[r²SCAN] NiAs-type SnPt in P6_3/mmc, point defect W_Pt, sublattice concentration 1/16: unit-cell edge length a = 4.150 Å, c = 5.475 Å, doped-site bond distance d_avg, averaged over the 8 nearest neighbours = 2.755 Å, volume change per atom = 0.630 %
[HSE12s] orthorhombic Sc2ZnN (scandium zinc nitride) in Cmcm, (110) facet, film thickness 9.3 Å: work function φ = 2.77 eV
[r²SCAN] tetragonal W2VGe3Si3 in I4mm, (110) facet, film thickness 4.6 Å: density of states within about 0.2 eV of the Fermi energy = 0.546 states/eV per atom
[HSE06+D3(BJ)] triclinic arsenic telluride (As2Te3) in P-1, point defect P_Te (6-fold site), sublattice concentration 1/21: theoretical maximum bandgap in the neighbourhood of the Fermi energy = 0.585 eV, theoretical energy gap between occupied and unoccupied states = 0.000 eV [observed: undoped As2Te3 (monoclinic, C2/m): band gap = 1.0 eV (0 K)]